First-principles data

According to DFT-r2SCAN, GdCo2Si2 (I4/mmm, tetragonal) has a root mean square Fermi velocity of 3.60 10⁵ m/s, a plasma energy along the a direction of 3.17 eV, a plasma frequency along the b axis of 3.17 eV and a c-axis plasma energy ħω_p of 3.10 eV. At the DFT-r2SCAN level, FeCo2 (I4/mmm) shows a root mean square Fermi velocity of 6.04 10⁵ m/s, a plasma energy along the a direction of 7.30 eV, a plasma frequency along the b axis of 7.30 eV and a c-axis plasma energy ħω_p of 7.01 eV. At the DFT-r2SCAN level, Fe3Al8 (C2/c, monoclinic) shows a root mean square Fermi velocity of 2.12 10⁵ m/s, a plasma energy along the a direction of 1.22 eV, a plasma frequency along the b axis of 1.47 eV and a c-axis plasma energy ħω_p of 1.66 eV. According to DFT-r2SCAN, Rh7In (Fm-3m, cubic) has a root mean square Fermi velocity of 5.36 10⁵ m/s, a plasma energy along the a direction of 7.20 eV, a plasma frequency along the b axis of 7.20 eV and a c-axis plasma energy ħω_p of 7.20 eV. According to DFT-r2SCAN, UAl4 (Imma) has a root mean square Fermi velocity of 3.84 10⁵ m/s, a plasma energy along the a direction of 3.04 eV, a plasma frequency along the b axis of 2.43 eV and a c-axis plasma energy ħω_p of 2.06 eV. According to DFT-r2SCAN, ScAl2 (Cmmm, orthorhombic) has a root mean square Fermi velocity of 5.08 10⁵ m/s, a plasma energy along the a direction of 3.35 eV, a plasma frequency along the b axis of 4.93 eV and a c-axis plasma energy ħω_p of 4.06 eV. At the DFT-r2SCAN level, γ-TiAl shows a root mean square Fermi velocity of 3.85 10⁵ m/s, a plasma energy along the a direction of 4.50 eV, a plasma frequency along the b axis of 4.50 eV and a c-axis plasma energy ħω_p of 3.68 eV. At the DFT-r2SCAN level, PrNi2Si2 (I4/mmm, tetragonal) shows a root mean square Fermi velocity of 4.76 10⁵ m/s, a plasma energy along the a direction of 4.45 eV, a plasma frequency along the b axis of 4.45 eV and a c-axis plasma energy ħω_p of 5.50 eV. At the DFT-r2SCAN level, YFe5Al7 (Imm2, orthorhombic) shows a root mean square Fermi velocity of 3.68 10⁵ m/s, a plasma energy along the a direction of 2.29 eV, a plasma frequency along the b axis of 2.89 eV and a c-axis plasma energy ħω_p of 3.76 eV. According to DFT-r2SCAN, NbFeAl (Amm2) has a root mean square Fermi velocity of 2.03 10⁵ m/s, a plasma energy along the a direction of 1.93 eV, a plasma frequency along the b axis of 1.98 eV and a c-axis plasma energy ħω_p of 2.17 eV. At the DFT-r2SCAN level, DyMnAl (Imma, orthorhombic) shows a root mean square Fermi velocity of 3.59 10⁵ m/s, a plasma energy along the a direction of 3.53 eV, a plasma frequency along the b axis of 3.64 eV and a c-axis plasma energy ħω_p of 3.89 eV. At the DFT-r2SCAN level, Dy2MnIr3 (P63/mmc, hexagonal) shows a root mean square Fermi velocity of 1.70 10⁵ m/s, a plasma energy along the a direction of 1.73 eV, a plasma frequency along the b axis of 1.73 eV and a c-axis plasma energy ħω_p of 1.60 eV.